Computed values

According to HSE, Au₃Cu₅ (Cmmm, no. 65) has a N(E) within ~0.4 eV of EF of 0.212 states/eV per atom.

At the GGA-PBEsol level, Mg₃TiCo₂Rh₂ (P-4m2, no. 115) shows a N(E) within ~0.4 eV of EF of 0.829 states/eV per atom and a ΔE_mix vs. P4/mmm Mg₃TiRh₄ and P4/mmm Mg₃TiCo₄ of 9.498 meV/atom.

At the HSE level, the C_{Co} defect (site 2 of 5) in FeCo₉ (P-6m2, no. 187) (11.1% C) (remark: doubtful: the cell isn't fully relaxed) shows a N(E) within ~0.4 eV of EF of 0.303 states/eV per atom, a spin polarization near EF of -30.91 %, a net spin magnetization integrated over the cell of 17.29 Bohr magnetons and a highest spin moment of any atom of 3.206 Bohr magnetons.

At the v2-sregTM level, Hf₂Ta₂WC₅ (R-3m, no. 166) shows a N(E) within ~0.4 eV of EF of 0.294 states/eV per atom.